Computed values

crystal; symmetry; theory; calculated smallest direct gap [eV]
RbNaBeF4; P63; vdW-DF-cx; 6.449